{"formula": "Hg3Cs4Br10", "sg": "No. 139", "xc": "r²SCAN+rVV10", "plasma frequency ωp [eV]": 0.66, "root-mean-square Fermi velocity [×10⁵ m/s]": 2.73, "bulk resistivity × electron mean free path [×10⁻¹⁶ Ω m²]": 392, "minimum unscreened plasma frequency [eV]": 0.11, "largest principal value of ωp [eV]": 0.80, "ρ0λ along the best axis [×10⁻¹⁶ Ω m²]": 263}
{"formula": "Ga5ZnMg", "sg": "No. 123", "xc": "DFT-r2SCAN", "plasma frequency ωp [eV]": 9.10, "root-mean-square Fermi velocity [×10⁵ m/s]": 12.8, "bulk resistivity × electron mean free path [×10⁻¹⁶ Ω m²]": 7.99, "minimum unscreened plasma frequency [eV]": 8.96, "largest principal value of ωp [eV]": 9.38, "ρ0λ along the best axis [×10⁻¹⁶ Ω m²]": 7.64}
{"formula": "AlCa2Ge2", "sg": "No. 127", "xc": "DFT-r2SCAN", "plasma frequency ωp [eV]": 3.61, "root-mean-square Fermi velocity [×10⁵ m/s]": 5.20, "bulk resistivity × electron mean free path [×10⁻¹⁶ Ω m²]": 21.5, "minimum unscreened plasma frequency [eV]": 3.23, "largest principal value of ωp [eV]": 3.78, "ρ0λ along the best axis [×10⁻¹⁶ Ω m²]": 20.5}
{"formula": "ScTaP", "sg": "Pnma", "xc": "DFT-r2SCAN", "plasma frequency ωp [eV]": 3.04, "root-mean-square Fermi velocity [×10⁵ m/s]": 3.94, "bulk resistivity × electron mean free path [×10⁻¹⁶ Ω m²]": 21.5, "minimum unscreened plasma frequency [eV]": 2.15, "largest principal value of ωp [eV]": 3.47, "ρ0λ along the best axis [×10⁻¹⁶ Ω m²]": 15.1}
{"formula": "AuHfSi", "sg": "No. 12", "xc": "DFT-r2SCAN", "plasma frequency ωp [eV]": 3.59, "root-mean-square Fermi velocity [×10⁵ m/s]": 4.93, "bulk resistivity × electron mean free path [×10⁻¹⁶ Ω m²]": 20.4, "minimum unscreened plasma frequency [eV]": 3.07, "largest principal value of ωp [eV]": 4.19, "ρ0λ along the best axis [×10⁻¹⁶ Ω m²]": 15.3}
{"formula": "Al6Ga2Ag", "sg": "No. 15", "xc": "DFT-r2SCAN", "plasma frequency ωp [eV]": 5.70, "root-mean-square Fermi velocity [×10⁵ m/s]": 7.72, "bulk resistivity × electron mean free path [×10⁻¹⁶ Ω m²]": 12.6, "minimum unscreened plasma frequency [eV]": 5.43, "largest principal value of ωp [eV]": 5.94, "ρ0λ along the best axis [×10⁻¹⁶ Ω m²]": 12.2}
{"formula": "La8O5N3", "sg": "No. 166", "xc": "DFT-r2SCAN", "plasma frequency ωp [eV]": 4.95, "root-mean-square Fermi velocity [×10⁵ m/s]": 7.04, "bulk resistivity × electron mean free path [×10⁻¹⁶ Ω m²]": 14.8, "minimum unscreened plasma frequency [eV]": 4.84, "largest principal value of ωp [eV]": 5.00, "ρ0λ along the best axis [×10⁻¹⁶ Ω m²]": 14.6}
{"formula": "Ru2Fr3O8", "sg": "No. 166", "xc": "DFT-r2SCAN", "plasma frequency ωp [eV]": 0.42, "root-mean-square Fermi velocity [×10⁵ m/s]": 0.45, "bulk resistivity × electron mean free path [×10⁻¹⁶ Ω m²]": 137, "minimum unscreened plasma frequency [eV]": 0.39, "largest principal value of ωp [eV]": 0.46, "ρ0λ along the best axis [×10⁻¹⁶ Ω m²]": 116}
{"formula": "GaInPd2Ba", "sg": "No. 129", "xc": "DFT-r2SCAN", "plasma frequency ωp [eV]": 3.99, "root-mean-square Fermi velocity [×10⁵ m/s]": 5.07, "bulk resistivity × electron mean free path [×10⁻¹⁶ Ω m²]": 17.1, "minimum unscreened plasma frequency [eV]": 2.72, "largest principal value of ωp [eV]": 4.49, "ρ0λ along the best axis [×10⁻¹⁶ Ω m²]": 13.6}
{"formula": "KCrCl2F", "sg": "P4/mmm", "xc": "r²SCAN+U", "plasma frequency ωp [eV]": 0.33, "root-mean-square Fermi velocity [×10⁵ m/s]": 1.55, "bulk resistivity × electron mean free path [×10⁻¹⁶ Ω m²]": 762, "minimum unscreened plasma frequency [eV]": 0.07, "largest principal value of ωp [eV]": 0.40, "ρ0λ along the best axis [×10⁻¹⁶ Ω m²]": 519}
{"formula": "TaSrO3", "sg": "No. 127", "xc": "DFT-r2SCAN", "plasma frequency ωp [eV]": 4.89, "root-mean-square Fermi velocity [×10⁵ m/s]": 7.06, "bulk resistivity × electron mean free path [×10⁻¹⁶ Ω m²]": 14.7, "minimum unscreened plasma frequency [eV]": 4.81, "largest principal value of ωp [eV]": 5.06, "ρ0λ along the best axis [×10⁻¹⁶ Ω m²]": 14.0}
{"formula": "BiSnMg4", "sg": "No. 12", "xc": "DFT-r2SCAN", "plasma frequency ωp [eV]": 4.46, "root-mean-square Fermi velocity [×10⁵ m/s]": 7.55, "bulk resistivity × electron mean free path [×10⁻¹⁶ Ω m²]": 19.6, "minimum unscreened plasma frequency [eV]": 3.29, "largest principal value of ωp [eV]": 5.78, "ρ0λ along the best axis [×10⁻¹⁶ Ω m²]": 12.7}